Within r²SCAN, W substituting for Mo in Ta2Mo in C2/m (1 in 12) is found to have a density of states within about 0.4 eV of the Fermi level of 0.826 states/eV per atom.
Within r²SCAN+rVV10, the (010) surface plane of Ge3O4 in Pbam (12.5 Å film) is found to have a surface energy of 0.63 J/m2.
Sb substituting for P in TiP2O6F2 in P-3 (1 in 6) was studied in rVV10, where its substitution energy equals 4.44 eV.
Cd2Hg2SiGeSe8 in C2 was studied in DD-RSH-CAM, where its theoretical band gap equals 2.06 eV.
A sheet of CaSb2F12 in P-1 (1 layer) was studied in r²SCAN+rVV10, where its formation energy equals -2.85 eV/atom.
An isolated sheet of SbSe2 in R-3m (1 layer) was studied in PBEsol+D3(BJ) (remark: doubtful: it includes the strain energy of another functional's geometry), where its formation energy equals 0.03 eV/atom.
Within HSE06, RhNi3Al4 in P4/mmm is found to have a density of states within about 0.4 eV of the Fermi level of 0.349 states/eV per atom.
Within HISS, an isolated sheet of ZrSnS4 in C2/m (2 layers) is found to have a theoretical band gap of 2.45 eV.
Within r²SCAN, Hf8Co4Cu3Rh in I4/mmm (remark: doubtful: the cells may be in different spin or electronic states, so their differences needn't come from the stated change) is found to have a density of states within about 0.4 eV of the Fermi level of 0.667 states/eV per atom.
Mg2CuF8 in C2/m was studied in r²SCAN (remark: doubtful: it includes the strain energy of another functional's geometry), where its formation energy equals -2.57 eV/atom.
Within AM05, the (110) surface of Au2Al in Cmc21 (9.6 Å film) (remark: doubtful: it includes the strain energy of another functional's geometry) is found to have a surface energy of 1.33 J/m2.
Within TM, the (100) surface of D022 NbAl3 in I4/mmm (9.6 Å film) is found to have a work function of 4.40 eV.